Simulation summary

1. WAl4 (Cm, monoclinic): r²SCAN ρλ along the worst axis 74.0 ×10⁻¹⁶ Ω m²
2. Co2Te3 (R-3c, rhombohedral): r²SCAN ρλ along the worst axis 41.5 ×10⁻¹⁶ Ω m², transport spin polarization Pt 92 %
3. Pd2CuZn5 (I4/mmm): r²SCAN ρλ along the worst axis 9.19 ×10⁻¹⁶ Ω m²
4. TiCoGa5 (P4/mmm): r²SCAN ρλ along the worst axis 21.5 ×10⁻¹⁶ Ω m²
5. Ba3Ag2 (I4/mmm): r2SCAN+rVV10 ρλ along the worst axis 22.3 ×10⁻¹⁶ Ω m²
6. Sn4SbTe2Se (P2/m, monoclinic): r2SCAN+rVV10 ρλ along the worst axis 22.3 ×10⁻¹⁶ Ω m²
7. BaPd2SnP (P4/nmm, tetragonal): r²SCAN ρλ along the worst axis 22.5 ×10⁻¹⁶ Ω m²
8. Sc3Se2S (Immm, orthorhombic): r²SCAN ρλ along the worst axis 41.8 ×10⁻¹⁶ Ω m²
9. MnNi14As (P4/mmm): r²SCAN ρλ along the worst axis 11.5 ×10⁻¹⁶ Ω m², transport spin polarization Pt 51 %
10. MgZrIr2 (P4/mmm, tetragonal): r²SCAN ρλ along the worst axis 41.0 ×10⁻¹⁶ Ω m²
11. La2RuIr3Si4 (P-4m2): r²SCAN ρλ along the worst axis 63.8 ×10⁻¹⁶ Ω m²
12. Cr2Ni9Ga (P4/mmm, tetragonal): r²SCAN ρλ along the worst axis 22.6 ×10⁻¹⁶ Ω m², transport spin polarization Pt 24 %
13. ordered Mg4In0.5Ga2.5 (I-4, tetragonal): r²SCAN ρλ along the worst axis 16.9 ×10⁻¹⁶ Ω m²
14. LaYNi2 (Amm2, orthorhombic): r²SCAN ρλ along the worst axis 20.7 ×10⁻¹⁶ Ω m²
15. YPd12In3 (P4/mmm): r²SCAN ρλ along the worst axis 20.7 ×10⁻¹⁶ Ω m²
16. Pu2ClF4 (R-3m, rhombohedral): r2SCAN+U ρλ along the worst axis 431 ×10⁻¹⁶ Ω m², transport spin polarization Pt 100 %
17. Hf2Ir3Pt3 (Pmmm, orthorhombic): r²SCAN ρλ along the worst axis 15.8 ×10⁻¹⁶ Ω m²
18. CaCo2Ge2 (I4/mmm, tetragonal): r²SCAN ρλ along the worst axis 21.8 ×10⁻¹⁶ Ω m²
19. CaNiCu (Cm, monoclinic): r²SCAN ρλ along the worst axis 29.6 ×10⁻¹⁶ Ω m²
20. PdPt14Sn (Amm2, orthorhombic): r²SCAN ρλ along the worst axis 17.5 ×10⁻¹⁶ Ω m²
21. SrZnSn (P63/mmc, hexagonal): r²SCAN ρλ along the worst axis 205 ×10⁻¹⁶ Ω m²
22. Pt (P63/mmc, hexagonal): r²SCAN ρλ along the worst axis 9.12 ×10⁻¹⁶ Ω m²
23. Fe2Co3 (C2/m, monoclinic): r²SCAN ρλ along the worst axis 7.98 ×10⁻¹⁶ Ω m², transport spin polarization Pt 62 %
24. BaIr2Al3 (Cmcm): r²SCAN ρλ along the worst axis 27.2 ×10⁻¹⁶ Ω m²
25. Mg3Ga2 (R-3c, rhombohedral): r²SCAN ρλ along the worst axis 16.4 ×10⁻¹⁶ Ω m²
26. Sn4SeS5 (C2/m): r2SCAN+rVV10 ρλ along the worst axis 159 ×10⁻¹⁶ Ω m²
27. YCoGe3 (I4mm, tetragonal): r²SCAN ρλ along the worst axis 23.4 ×10⁻¹⁶ Ω m²
28. Ca2Cu4AgGe3 (P-4m2): r²SCAN ρλ along the worst axis 23.0 ×10⁻¹⁶ Ω m²
29. NbB3 (C2/c): r²SCAN ρλ along the worst axis 18.8 ×10⁻¹⁶ Ω m²
30. MnNi2Pt (P4/mmm, tetragonal): r²SCAN ρλ along the worst axis 10.4 ×10⁻¹⁶ Ω m², transport spin polarization Pt 52 %
31. FeRhGe (P4/nmm, tetragonal): r²SCAN ρλ along the worst axis 96.2 ×10⁻¹⁶ Ω m²
32. FeSn2 (C2/m, monoclinic): r²SCAN ρλ along the worst axis 19.8 ×10⁻¹⁶ Ω m², transport spin polarization Pt 56 %